Simulation summary

Within r2SCAN+D4, AlGaIn₂Mg₂O₈ (Pm, no. 6) (remark: doubtful: it includes the strain energy of another functional's geometry) is found to have an energy relative to the composition-weighted average of InGaMgO₄ and InAlMgO₄ in their R3m forms of -0.832 meV/atom.